WGe$_2$ (I4/mmm, No. 139) by r²SCAN → ΔE$_f$ 0.1 eV/atom
Cs$_2$TiS$_3$ (C2/m, No. 12) by HSE06 → calculated band gap 2.5 eV
ScOBr (Pmmn, No. 59) by r2SCAN+rVV10 → calculated density 3.87 g/cc, energy relative to the most stable decomposition products -35 meV per atom, cohesive energy per atom 5.93 eV/atom
Rb$_2$NaMnO$_4$ (P2$_1$/m, No. 11) by r2SCAN+U (remark: the magnetic order is undecided) → max. atomic moment 1.54 Bohr magnetons, J$_s$ 0.17 T, magnetic energy difference ΔE = E$_{other}$ − E$_{FM}$ (lowest-energy other order) 0.0 meV per magnetic atom